Simulation summary

An In atom (bonded to 6 O; to 5 O without the defect; 3.15 Å from the defect) at interstitial H (charge +1; as a hydroxyl; nearest metals Zn at 2.3 Å, Zn at 2.3 Å, Zn at 2.6 Å, Zn at 2.6 Å and In at 2.8 Å) in InGaZnO4 in the amorphous state was studied in LAK on r²SCAN geometries (remark: such values missed their lab check, which had only other elements; a learned potential made the glass), where its quadrupole coupling constant C_Q of ¹¹⁵In equals -239 MHz.